Computed values

compound, space group, system, functional, remark, result
tetragonal germanium disulfide, #137, "point defect Mo_Ge, on 1 of 8 sublattice sites", HSE06+D3, -, "lattice parameter a 3.512 angstrom; c-axis lattice parameter 11.31 angstrom; doped-site bond distance d_avg, averaged over the 4 nearest neighbours 2.216 angstrom; per-atom volume change ΔV/V_0 1.028 %"
InAt3, C2/m, "Hg substituting for In, 1 in 8", optB88-vdW, doubtful: it includes the strain energy of another functional's geometry, substitution energy 1.55 eV
monoclinic ZrRu17 intermetallic, #12, intermediate pair, TM, -, density of electronic states g(E) within roughly 0.4 eV on either side of the Fermi level 0.886 states/eV per atom
tetragonal MoRu4Al3 intermetallic, #139, "neutral point defect V_Mo, 32 atoms per supercell", HSE06, doubtful, density of electronic states g(E) within roughly 0.4 eV on either side of the Fermi level 0.436 states/eV per atom
hexagonal BaRh2In9 intermetallic, #191, "point defect Pd_Rh, on 1 of 4 sublattice sites", MS-B86bl, doubtful: it includes the strain energy of another functional's geometry, substitution energy 0.29 eV
Fe2Co5Si, Pbam, "(100) surface, 12.0 Å film", r²SCAN, -, E_surf 2.48 J m-2
rhombohedral Y8PSe4S3, #166, "neutral point defect C_i, 32 atoms per supercell", r²SCAN, -, largest host-atom relaxation distance 0.498 angstrom
hexagonal Ta2Fe3Sn intermetallic, #194, -, r²SCAN, -, lattice parameter a 4.961 angstrom; c-axis lattice parameter 8.362 angstrom
Hf2S, P63/mmc, "Pd substituting for Hf, 6.25% Pd", r²SCAN, -, density of electronic states g(E) within roughly 0.4 eV on either side of the Fermi level 0.419 states/eV per atom
monoclinic NbTe2, C2/m, "Na substituting for Nb (site 2 of 2), 1 in 9", SOGGA, -, density of electronic states g(E) within roughly 0.4 eV on either side of the Fermi level 0.500 states/eV per atom
Bi2Sb4S4Te5, Cm, "sheet, 1 layer", PET-MAD-S 1.6+D3(BJ) (machine-learned potential), -, heat of formation -0.21 eV per atom
anticotunnite lithium sulfide, -, -, r²SCAN, -, lattice parameter a 6.291 angstrom; unit cell dimension b 3.802 angstrom; c-axis lattice parameter 7.223 angstrom
hexagonal tantalum niobium molybdenum phosphide (Ta2Nb2MoP5), #187, "point defect Hf_Ta, on 1 of 6 sublattice sites", r²SCAN+SOC, -, density of electronic states g(E) within roughly 0.4 eV on either side of the Fermi level 0.271 states/eV per atom
MgScAlO4, Imma, "neutral F interstitial, 28-atom cell, from the pure elements", PBEsol, -, E_form 0.93 eV
tetragonal manganese tin telluride (MnSn4Te5), #79, "(110) surface, 6.9 Å thick film", HSE06, not the ground state, magnetic moment per atom 0.50 μ_B/atom
trigonal Pt2NiCuAl6 intermetallic, #156, "point defect Zn_Al (next to 3 Cu and 3 Pt), on 1 of 24 sublattice sites", optB88-vdW, -, density of electronic states g(E) within roughly 0.4 eV on either side of the Fermi level 0.209 states/eV per atom